Formula  Case  Functional  Remark  Result
Ge(111) whose top-layer Ge atoms each carry one Cl  etch step (*Ge)2GeCl2 → the surface without it + GeCl2(g) (GeCl2 leaving; once the site has reacted with 1 HCl), 1.25 nm² cell  rev-vdW-DF2//r²SCAN+rVV10  r2SCAN+rVV10 missed its lab check on barriers; includes the strain of a crowded layer  activation barrier 0.38 eV; reverse barrier (from the adsorbed products) 0.31 eV; overall barrier (largest rise from any state to a later one, desorption included) 0.51 eV
bare TiN(100)  reaction Mo(cht)(CO)3 → C10H7MoO3* + H* (by C-H scission, with the H going to the surface's N; Mo(cht)(CO)3 = tricarbonyl(cycloheptatriene)molybdenum), 1.16 nm² cell  rev-vdW-DF2//r²SCAN+rVV10  r2SCAN+rVV10 missed its lab check on barriers; the adsorbed molecule has a nearly broken bond  activation barrier (from the adsorbed state) 1.80 eV
Si(110) with H termination away from the reaction site  reaction SiHCl3(g) → SiCl3* + H* (dissociative adsorption) at two top atoms that surface each other across a trough (bare Si and bare Si), 1.25 nm² cell  HSE06-D3(BJ)//r²SCAN+rVV10  r2SCAN+rVV10 missed its lab check on barriers  activation barrier (from the adsorbed state) 0.26 eV; transition-state energy (relative to the separated reactants) -0.25 eV; reverse barrier 2.29 eV; overall barrier (largest rise from any state to a later one) 0.26 eV
amorphous InGaZnO4 with 6.9 OH per nm²  etch step *Ga + *OH + HCl(g) → *Ga-Cl + H2O(g) (HCl turning OH into H2O, with its Cl going to Ga), 1.16 nm² cell  r²SCAN+rVV10  not checked against measurements; no saddle was found; one patch of a glass that a learned potential made; the barrier from the intact adsorbed state is unknown; the surface is metastable, as it has a lower form  activation barrier (from the start of the path) 0.00 eV; overall barrier (largest rise from any state to a later one, desorption included) 0.70 eV
Cl-terminated Si(001)-(2×1)  reaction SiH4(g) + Cl* → SiH3* + HCl(g) (exchange with a surface group; the two bonds swap partners) at a surface Ge atom next to Ge, 2.36 nm² cell  HSE06-D3(BJ)//r²SCAN+rVV10  not checked against measurements; other bonds change too  activation barrier (from the adsorbed state) 1.57 eV; transition-state energy (relative to the separated reactants) 1.39 eV; reverse barrier (from the adsorbed products) 1.20 eV
H-covered GaN(0001) with a 2×2 N-adatom reconstruction  reaction CH3(g) + H* → CH4(g) (abstraction by a radical) at a surface N adatom, 1.05 nm² cell  ωB97M-V//r²SCAN+rVV10  r2SCAN+rVV10 missed its lab check on barriers; a higher saddle may lie on the way; an electron probably moves on adsorption; the barrier may be largely the molecule's release from another site; the surface has already gained unpaired spins  activation barrier (from the adsorbed state) 1.65 eV
methyl-terminated amorphous SiO2 with residual OH (2.8 Si-CH3 and 1.4 OH per nm²), a model of SiOCH  reaction C4H10O3P* + H* → BuPO3H2 at a full inhibitor layer of butylphosphonic acid (bound by BuPO3H2 + OH* → PC4H10O3* + H2O; 0.7 per nm²), 1.45 nm² cell  optB88-vdW//r²SCAN+rVV10  r2SCAN+rVV10 missed its lab check on layers' densities and losses; a lower path may exist; one patch of a glass that a learned potential made; the products lie above the transition state; the saddle may be that of another motion; the slab may have a lower form  activation barrier 1.29 eV
β-Si3N4(0001) surface with 6.0 F atoms and 6.0 NH groups per nm²  etch step (*N)2(*NH)SiF + HF(g) → (*N)2SiF2···*NH2 (HF adding across the Si-N back bond (to *NH)), 1.50 nm² cell  HSE06-D3(BJ)//r²SCAN+rVV10 with a ωB97M-V cluster correction  r2SCAN+rVV10 missed its lab check on barriers  activation barrier (from the adsorbed state) 1.27 eV; transition-state energy (relative to the separated reactants) 1.08 eV; reverse barrier 0.80 eV
bare Ru(0001) slab  reaction Ru(PhEt)(Et-chd) → Ru(PhEt)* + Et-chd* (Ru(PhEt)(Et-chd) = (1-ethyl-1,4-cyclohexadiene)(ethylbenzene)ruthenium), 1.01 nm² cell  r²SCAN+rVV10  this method missed its lab check on barriers; a higher saddle may lie on the way; crowded by its periodic images; the adsorbed molecule has a nearly broken bond  activation barrier (from the adsorbed state) 1.29 eV
hydroxylated alpha-Al2O3 (0001) surface with 15.3 bridging OH groups per square nanometre  reaction O-SiMe3* + Al2Me6 → O-Al2Me5* + SiMe4 (inhibitor's displacement; following O-H* + SiMe3(NMe2) → O-SiMe3* + HNMe2; the grafted Si is bonded to one O of the surface), 1.37 nm² cell  r²SCAN+rVV10  not checked against measurements; a higher saddle may lie on the way; a lower path may exist; crowded by its periodic images; other bonds change too  activation barrier (from the adsorbed state) 2.65 eV; transition-state energy (relative to the separated reactants) 1.90 eV; reverse barrier (from the adsorbed products) 3.07 eV; overall barrier (largest rise from any state to a later one, desorption included) 2.65 eV
bare anatase TiO2(101)  etch step *TiCl3 + HCl(g) → *TiCl3-Cl + H (on 1 O) (HCl splitting its H-Cl bond; once the site has reacted with 3 HCl), 1.16 nm² cell  r²SCAN+rVV10  not checked against measurements; a higher saddle may lie on the way; a lower path may exist; the saddle covers only a later part of the step; the saddle may be that of another motion  activation barrier (from the adsorbed state) 0.43 eV; transition-state energy (relative to the separated reactants) -0.28 eV
bare W(110) slab  reaction [C2H3O2]* + MoO2Cl2 → Cl* + [C2H3O2]MoO2Cl* at a full inhibitor layer of acetic acid (bound by AcOH → C2H3O2* + ½ H2; 7.4 per nm²), 1.48 nm² cell  r²SCAN+rVV10  not checked against measurements; an unconfirmed saddle; the adsorbed precursor is ionized, so this holds only at about one per cell  activation barrier (from the adsorbed state) 1.99 eV
Ir(111) whose terrace holds 1.0 Cl atoms per nm²  etch step *IrCl3 + *Cl → IrCl4(g) (the Ir is an adatom, and takes Cl from the terrace), 1.02 nm² cell  RPBE//r²SCAN+rVV10  not checked against measurements  activation barrier 0.55 eV; reverse barrier (from the adsorbed products) 0.30 eV
bare monoclinic HfO2(-111)  reaction SiMe3(NMe2) → SiMe3* + NMe2* (dissociative adsorption), 1.31 nm² cell  ωB97M-V//r²SCAN+rVV10  r2SCAN+rVV10 missed its lab check on barriers  activation barrier (from the adsorbed state) 0.44 eV; transition-state energy (relative to the separated reactants) -1.07 eV; reverse barrier 0.51 eV; overall barrier (largest rise from any state to a later one) 0.44 eV
amorphous AlF3 model  ligand transfer F* + SiCl4 → Cl* + SiFCl3, which hands Cl to a top Al atom (originally bonded to 5 F), 1.39 nm² cell  rev-vdW-DF2//r²SCAN+rVV10  r2SCAN+rVV10 missed its lab check on barriers; a higher saddle may lie on the way; one site of one small amorphous model; the barrier may be largely the molecule's release from another site  activation barrier (from the adsorbed state) 1.04 eV; transition-state energy (relative to the separated reactants) 0.46 eV; reverse barrier (from the adsorbed products) 0.98 eV; overall barrier (largest rise from any state to a later one, desorption included) 1.04 eV
hydroxylated m-ZrO2(-111) with 4.5 × 10¹⁴ bridging OH/cm²  reaction O-H* + Mo(NtBu)2(NMe2)2 → O-Mo(NtBu)2(NMe2)* + HNMe2 (Mo(NtBu)2(NMe2)2 = bis(tert-butylimido)bis(dimethylamido)molybdenum), 1.33 nm² cell  HSE06-D3(BJ)//r²SCAN+rVV10  r2SCAN+rVV10 missed its lab check on barriers; a lower path may exist; includes a rearrangement of the surface  activation barrier (from the adsorbed state) 0.82 eV